DFT results

Within r²SCAN, Fe5O8 (R-3m) is found to have a theoretical density of 4.85 g/cc, a formation energy with respect to competing phases of 76 meV/atom, a cohesive energy of the solid of 5.09 eV atom⁻¹ and a density of states at the Fermi level of 0.08 per eV per atom. Within r²SCAN, stannite-type GaZn2CuS4 is found to have a theoretical density of 4.27 g/cc, a formation energy with respect to competing phases of 3 meV/atom and a cohesive energy of the solid of 3.52 eV atom⁻¹. Within r²SCAN, Y2TcRuBeB3 (Pc) is found to have a theoretical density of 6.70 g/cc, a formation energy with respect to competing phases of 38 meV/atom, a cohesive energy of the solid of 5.93 eV atom⁻¹ and a density of states at the Fermi level of 0.08 per eV per atom. Within r²SCAN, β-NaFeO2-type MgSiN2 is found to have a theoretical density of 3.15 g/cc, a formation energy with respect to competing phases of -215 meV/atom and a cohesive energy of the solid of 5.36 eV atom⁻¹. In experiments on it, the density is 3140 kg/m³, or 3.14 g/cm³ (ceramic, 300 K). monoclinic H3PO2 (C2) was studied in r2SCAN+rVV10, where its theoretical density equals 1.62 g/cc, its formation energy with respect to competing phases equals 72 meV/atom and its cohesive energy of the solid equals 3.74 eV atom⁻¹. Measurements on H3PO2 (phase not stated) find a density of 1.493 g/cm³ (292 K). monoclinic AlBa3N3 (P2_1/c) was studied in r²SCAN, where its theoretical density equals 5.80 g/cc, its formation energy with respect to competing phases equals 57 meV/atom and its cohesive energy of the solid equals 4.33 eV atom⁻¹. YIrH6 (R-3m) was studied in r²SCAN, where its theoretical density equals 6.97 g/cc, its formation energy with respect to competing phases equals 75 meV/atom and its cohesive energy of the solid equals 3.61 eV atom⁻¹. Within r2SCAN+U, tetragonal NbV3O20P4 (I4) is found to have a theoretical density of 3.54 g/cc and a formation energy with respect to competing phases of 11 meV/atom. Within PBEsol, rhombohedral Hf3MgB4C2 (R-3m) is found to have a theoretical density of 9.65 g/cc, a formation energy with respect to competing phases of 142 meV/atom and a density of states at the Fermi level of 0.16 per eV per atom. Within r²SCAN, rhombohedral Mo4Zr2Sc3C9 (R-3m) is found to have a theoretical density of 6.56 g/cc, a formation energy with respect to competing phases of 10 meV/atom, a cohesive energy of the solid of 6.90 eV atom⁻¹ and a density of states at the Fermi level of 0.42 per eV per atom. Within r²SCAN, Cs3AgAl4O8 (Pca21) is found to have a theoretical density of 4.71 g/cc, a formation energy with respect to competing phases of 73 meV/atom and a cohesive energy of the solid of 5.18 eV atom⁻¹. rhombohedral Re2Cr3C4 (R3m) was studied in PBEsol, where its theoretical density equals 11.49 g/cc, its formation energy with respect to competing phases equals 84 meV/atom and its density of states at the Fermi level equals 0.46 per eV per atom. Within r²SCAN, trigonal V2TaC3 (P-3m1) is found to have a theoretical density of 9.07 g/cc, a formation energy with respect to competing phases of 85 meV/atom, a cohesive energy of the solid of 7.24 eV atom⁻¹ and a density of states at the Fermi level of 0.35 per eV per atom. Within r²SCAN, tetragonal Al2H (P4_2/mnm) is found to have a theoretical density of 2.60 g/cc, a formation energy with respect to competing phases of 376 meV/atom, a cohesive energy of the solid of 2.83 eV atom⁻¹ and a density of states at the Fermi level of 0.31 per eV per atom. ZnZrN2 (Pmc21) was studied in r²SCAN, where its theoretical density equals 5.67 g/cc and its cohesive energy of the solid equals 5.26 eV atom⁻¹. AgCu2TaTe4 (P-42m) was studied in r2SCAN+rVV10, where its theoretical density equals 6.96 g/cc, its formation energy with respect to competing phases equals -6 meV/atom and its cohesive energy of the solid equals 4.00 eV atom⁻¹. rhombohedral ScGeSe3 (R-3) was studied in r2SCAN+rVV10, where its theoretical density equals 4.74 g/cc, its formation energy with respect to competing phases equals 12 meV/atom and its cohesive energy of the solid equals 4.39 eV atom⁻¹. ThMgAsN (R-3m) was studied in r²SCAN, where its theoretical density equals 6.89 g/cc, its formation energy with respect to competing phases equals 97 meV/atom and its cohesive energy of the solid equals 5.22 eV atom⁻¹. cubic Ni2SrKH6 (Fm-3m) was studied in r²SCAN, where its theoretical density equals 4.27 g/cc, its formation energy with respect to competing phases equals 63 meV/atom, its cohesive energy of the solid equals 2.90 eV atom⁻¹ and its density of states at the Fermi level equals 0.24 per eV per atom. sinoite (Si2ON2) was studied in r²SCAN, where its theoretical density equals 2.81 g/cc and its formation energy with respect to competing phases equals -31 meV/atom. Experiment gives Si2ON2 (Cmc21) a density of 2.84 g/cm³ (sinoite, calculated from X-ray cell). Within r2SCAN+rVV10, rhombohedral TaCu3Te3S (R3m) is found to have a theoretical density of 6.70 g/cc, a formation energy with respect to competing phases of 18 meV/atom and a cohesive energy of the solid of 4.31 eV atom⁻¹. rhombohedral CoGaB2O6 (R-3) was studied in r2SCAN+U, where its theoretical density equals 4.98 g/cc and its formation energy with respect to competing phases equals 29 meV/atom. tetragonal Al10Ga2CoSc2 (P4/mmm) was studied in PBEsol, where its theoretical density equals 3.81 g/cc, its formation energy with respect to competing phases equals 35 meV/atom and its density of states at the Fermi level equals 0.39 per eV per atom. CsHg2Cl5 (P21/m) was studied in r2SCAN+rVV10, where its theoretical density equals 5.09 g/cc, its formation energy with respect to competing phases equals 1 meV/atom and its cohesive energy of the solid equals 2.36 eV atom⁻¹. cubic Mg24Dy5 (I-43m) was studied in r²SCAN, where its theoretical density equals 3.28 g/cc, its formation energy with respect to competing phases equals 9 meV/atom and its density of states at the Fermi level equals 0.61 per eV per atom. Within r²SCAN, tetragonal AlNb6Ta (I4/mmm) is found to have a theoretical density of 8.94 g/cc, a formation energy with respect to competing phases of 41 meV/atom, a cohesive energy of the solid of 6.33 eV atom⁻¹ and a density of states at the Fermi level of 1.07 per eV per atom. Within r²SCAN, monoclinic Ga2Tb4O9 (P2_1/c) is found to have a theoretical density of 7.24 g/cc and a formation energy with respect to competing phases of 32 meV/atom. tetragonal ScAsSe (P4/nmm) was studied in r²SCAN, where its theoretical density equals 5.62 g/cc, its formation energy with respect to competing phases equals 62 meV/atom, its cohesive energy of the solid equals 4.52 eV atom⁻¹ and its density of states at the Fermi level equals 0.13 per eV per atom. orthorhombic IrAsSe (Pca2_1) (non-spin-polarized) was studied in r2SCAN+rVV10, where its theoretical density equals 10.89 g/cc and its cohesive energy of the solid equals 5.08 eV atom⁻¹. Experiment gives IrAsSe (pyrite type, Pa-3) a density of 10.97 g/cm³ (298 K, X-ray density). Within r2SCAN+rVV10, tetragonal ordered Ge0.5Si0.5C (P-4m2) is found to have a theoretical density of 4.69 g/cc, a formation energy with respect to competing phases of 175 meV/atom and a cohesive energy of the solid of 6.06 eV atom⁻¹. Within r2SCAN+U, hexagonal Mo4Cs2O13 (P6_3) is found to have a theoretical density of 3.81 g/cc and a formation energy with respect to competing phases of 25 meV/atom. Within r2SCAN+rVV10, TlBiPo2 (R-3m) is found to have a theoretical density of 9.43 g/cc, a formation energy with respect to competing phases of -11 meV/atom and a cohesive energy of the solid of 2.67 eV atom⁻¹.